Calculated properties

1. NaLiAl2Se4 (C2221), (100) surface, 9.1 Å film: PBEsol electron affinity 3.69 eV
2. InGaSSe, arsenic on the sulfur site in a sheet, 1/9 substitution: PBEsol electron affinity 5.62 eV
3. rhombohedral Cd2SSe (11-20) (R-3m), film thickness 4.0 Å: optB86b-vdW electron affinity 4.52 eV
4. orthorhombic zirconium titanate (010) (P2_12_12), film thickness 5.1 Å: PBEsol electron affinity 3.72 eV